First-principles data

At the r2SCAN, with a core hole level, Ga3Al10O17 (C2/m, no. 12) (element: Ga) shows a mean Ga 2p3/2 binding energy with a core hole of 1118.26 eV and a range of the Ga 2p3/2 binding energies over the sites of 1.71 eV.